Simulation summary

## F/Si(100)-(2×1) with F-Si-Si-F dimers, etch step F2(g) → F (on a further Si and a further Si) + F (on a further Si), with the surface's Si-Si parted (the first reaction of F2 near the Si-O back bond of (*O)2(*SiF)SiF; O inserted in two of its back bonds), computational cell spanning 1.18 nm² in the surface plane
transition-state theory on r2SCAN+rVV10 results
remark: this method missed its lab check on barriers; another bond may react more easily; the saddle may be that of another motion
log base 10 of the number of barrier crossings per second per open site from the gas at 250 °C and 1 Torr: 4.6
log base 10 of the number of barrier crossings per second per open site from the gas at 600 °C and 1 Torr: 4.4